Simulation summary

1. Ge(110) surface with all other sites capped by H, band of the Ge-H stretch of GeH bonded to three Ge (one mode per cell) beside the reacting site before the step SiH2Cl2(g) → SiHCl2* + H* (at two bonded surface atoms (bare Ge and bare Ge)), 1.4 nm² cell: PBEsol (remark: not checked against measurements) IIR per cell (E ⊥ surface) 14 km/mol
2. wurtzite gallium(III) nitride, Al_Ga–Vac_Ga complex, charge -3, C1 symmetry, local vibrational mode: the highest of 5 found about its light atoms, mainly a stretch of N-Al: r2SCAN harmonic vibrational wavenumber 860 1/cm, mode wavenumber in the harmonic approximation (one N 1.79 Å from the defect's Al labelled as ¹⁵N rather than ¹⁴N) 839 1/cm
3. α-cristobalite SiO2(101) with 4.9 single silanols per nm², band of the rock of CH2 bonded to C and Mo (mixed with the rock of CH3 bonded to C; one mode per cell) at the reacting site after the step O-MoCl4* + BEt3 → O-MoEtCl3* + BEt2Cl (earlier: MoCl5 binds at O-H and loses Cl as HCl), 1.6 nm² cell: PBEsol (remark: not checked against measurements; the product may have lower forms) IIR per cell (E ⊥ surface) 0.0 km/mol
4. alpha-aluminum oxide in R-3c, point defect Cr_Al, charge +2, spin 1/2, about C1 symmetry, nucleus: Al with 6 O at 1.84 to 1.95 Å, 3.3 Å from the atom with the most spin: HSE06 (remark: the isotropic part lacks core polarization) isotropic ²⁷Al HFCC 7.93 MHz, ²⁷Al anisotropic hyperfine constant b (A∥ = a + 2b) 1.24 MHz
5. carbon in Fd-3m, point defect In_C, charge +1, spin 1, about C3v symmetry, nucleus: C with 4 C at 1.52 to 1.54 Å, 3.67 Å from the atom with the most spin, mean of 6 alike: r2SCAN on HSE06 geometries (remark: in a test radical the isotropic part was over 25% off the all-electron value) carbon-13 contact hyperfine coupling 3.06 MHz, axial component b of the carbon-13 hyperfine tensor (A∥ = a + 2b) 1.06 MHz
6. the reaction SiH2OC(CH3)(CHC(CH3)(O))* → SiHOC(CH3)(CHC(CH3)(O))* + H* on Ir(100): RPBE//rev-vdW-DF2 (remark: the saddle is mainly another motion than the bond's breaking) transition-state energy relative to the adsorbed reactant 0.30 eV
7. H interstitial near the HfO2–Si(001) interface, 0.7 Å into the amorphous HfO2 from interface 1, the upper (001) face of Si against HfO2, bonded to 1 O at charge +1, bonded to 1 Hf + 1 Si at charge -1, Fermi level at the VBM of Si, against H2 molecules: HISS (remark: one site in one model; its depth differs with its charge; not checked against measurements) defect formation energy in charge state +1 -1.21 eV
8. bare tetragonal SrTiO3(001), TiO2-ended, ordered monolayer of the phosphonic acid C8H19O3P (R-PO(OH)2 → RPO3H* + H*, R = octyl, H* on a surface anion): rev-vdW-DF2 (remark: this kind of calculation missed its lab check; at one density or more, a proton has passed between the heads, so the equation gives their average form) packing density with the lowest energy per molecule among 2.2, 3.3 and 4.95 3.30 molecules/nm²
9. cobalt disilicide in Fm-3m, cleavage along a (111) plane doped with Mo at Co sites, fluorite-type structure, 2.05 Mo per nm² or 1 per 4 primitive cells of the plane, neutral cell, cut between atomic planes 1.53 Å apart, with Si outermost on both sides, with Mo on the relaxed surface after cleaving: r2SCAN WF (of the face with Mo) 4.91 eV
10. diamond cubic silicon, Se_Si–Zn_Si complex, charge +1, spin 1/2, about Cs symmetry, nucleus: Zn with 3 Si at 2.33 to 2.40 Å and 1 Se at 2.62 Å, part of the defect, 2.4 Å from the atom with the most spin: HSE06 (remark: probably depends on the cell's size; the sign means little, as η is near 1) eQV_zz/h (⁶⁷Zn) -38.7 MHz, asymmetry parameter η 0.92
11. zincblende gallium antimonide in F-43m, point defect Co_i: r2SCAN+rVV10 with HSE06 band edges (remark: an unsure finite-size correction; a lower state may be missing; spin-orbit coupling matters here, and is left out; less sure for a partly filled d or f shell) trap level Et − Ev (0/1+) 0.82 eV, trap depth Ec − Et (0/1+) 0.05 eV
12. Sn on Ga's site with added H near the interface of amorphous Al2O3 on β-Ga2O3(-201), 0.5 Å into the β-Ga2O3 from interface 1: HSE06 (remark: one site in one model) total spin moment in charge state +1 1 Bohr magnetons, Hirshfeld spin moment of the Sn atom carrying the most spin, charge state +1 0.36 Bohr magnetons
13. monoclinic ZrO2 in P21/c, Sc on Zr's site: r2SCAN with HSE06 band edges (remark: a further charge may be stable; this method missed its lab check) highest stable defect charge state 1 e, lowest stable charge state q -1 e
14. HfB2 in P6/mmm, Ca migration by the vacancy mechanism, on Hf's site, paired with a vacancy of Hf: PBEsol on r2SCAN geometries (remark: not checked against measurements; may not be converged with the cell's size) binding energy of the solute–vacancy pair (positive values mean binding) -0.39 eV
15. zincblende gallium(III) phosphide in F-43m, Si_Ga–Si_Ga complex, in its lowest form at each charge: HSE06 (remark: a charge isn't stable at this strain; not checked against measurements) Ev-referenced +1/0 charge-state transition energy at +2% biaxial strain in the (001) plane, most favourable orientation 1.987 eV
16. Ga on Si's site near the interface of SiO2 on the polar faces of Al0.25Ga0.75N, 5.8 Å into the amorphous SiO2 from interface 2, the N face, (000-1), of Al0.25Ga0.75N against SiO2, at a site bonded to 4 O, Fermi level at the VBM of Al0.25Ga0.75N, against α-Ga and Si: HSE06 (remark: one site in one model; includes a wider rearrangement of the stack; not converged with the cell's size; a hybrid's energy for a metal is a doubtful reference; not checked against measurements) defect formation energy in charge state +2 4.12 eV
17. initially bare Ru(10-10), after adsorbing 13.1 H per nm², 0.92 nm² cell: rev-vdW-DF2//r2SCAN+rVV10 (remark: r2SCAN+rVV10 missed its lab check on level shifts; r2SCAN+rVV10's magnetism here may be an artefact) WF 5.55 eV, work function change relative to the unmodified surface 0.53 eV
18. h-BN-like ZnO with 25% Be substitution on the cation sublattice, layers constrained to be planar, clamped to the wurtzite phase's (0001) plane at 0% biaxial strain, one quasi-random Zn36Be12O48 cell: r2SCAN+rVV10 (remark: the same calculation in HSE06 missed its lab check) theoretical band-gap energy (counting any defect levels) 2.13 eV
19. a single Ga adatom on TiN(111), with a full layer of NH in the places of the next N: r2SCAN+rVV10 (remark: an idealized termination) adatom–N bond length (shortest) at the lowest-barrier diffusion transition state 2.24 Å, adatom z coordinate at the saddle point of the easiest hop, with the clean surface's topmost atom at z = 0 0.53 Å, q_Bader(TS), lowest-barrier hop 0.57 e, absolute Hirshfeld spin moment of the adatom at the saddle point of the easiest hop 0.00 Bohr magnetons
20. (001)-oriented CuCl2 surface, reaction Cu(CF3COO)2* → Cu vacancy + Cu(CF3COO)2(g) at a top Cu atom (originally bonded to 4 Cl), 1.67 nm² cell: HSE06-D3(BJ)//r2SCAN+rVV10 (remark: not checked against measurements; a lower magnetic state may exist; its electronic state is in doubt) E_des(etch product) 2.52 eV
21. fluorinated β-Ga2O3(010), with 11.6 F per nm², reaction Ga(NH2)* + 2 F* → Ga vacancy + GaF2(NH2)(g) at a top Ga atom (originally bonded to 3 F and 2 O), 1.37 nm² cell: r2SCAN+rVV10 (remark: not checked against measurements; the surface is metastable, as it has a lower form) E_des(etch product) 5.67 eV
22. Ti-substituted Pca2₁ Hf0.5Zr0.5O2, 12.5% of cation sites, clamped to the polar phase's (001) plane at -2% biaxial strain, in its own lowest orientation, one quasi-random Hf14Zr14Ti4O64 cell: r2SCAN+rVV10 average AIM (Bader) charge of Ti 2.36 e, average AIM (Bader) charge of Hf 2.73 e, average AIM (Bader) charge of Zr 2.69 e, average AIM (Bader) charge of O -1.33 e
23. boron substituting for carbon with added hydrogen close to the interface of SiO2 with the (0001) and (000-1) faces of 4H-SiC, 3.8 Å into the 4H-SiC from interface 1, the Si face, (0001), of 4H-SiC against SiO2: HSE06 (remark: one site in one model; a metastable level; the passivant doesn't stay bonded at the defect; this method missed its lab check) Et − Ev (-1/-2), 4H-SiC 2.27 eV
24. H interstitial in a TiN(001)/amorphous Ta2O5/TiN(001) stack containing 5.2 additional O per nm², 3.3 Å inside the electrode from interface 1, 8.6×10¹³ per cm²: HSE06 (remark: one site in one model; not checked against measurements) formation energy at the Fermi energy of the electrode, using the H2 molecule as the chemical potential reference 2.34 eV